DFT results

- praseodymium-doped HfO2, antipolar orthorhombic phase (Pbca), 12.5% of cation sites doped, 3.12% of oxygen sites vacant as compensation, 0 GPa, Hf28Pr4O62 quasirandom supercell, single configuration: r²SCAN+rVV10 effective coordination number of Pr 7.0, mean bond length of Pr 2.388 Å, effective coordination number of Hf 6.5, mean bond length of Hf 2.125 Å, effective coordination number of O 3.3, mean bond length of O 2.139 Å
- polar orthorhombic (Pca21) Hf0.5Zr0.5O2 with Pr on 6.25% of the cation sites and compensating vacancies on 1.56% of the O sites, stress-free, one quasi-random Hf15Zr15Pr2O63 cell: r²SCAN+rVV10 effective coordination number of Pr 6.5, mean bond length of Pr 2.363 Å, effective coordination number of Hf 6.7, mean bond length of Hf 2.132 Å, effective coordination number of Zr 6.6, mean bond length of Zr 2.141 Å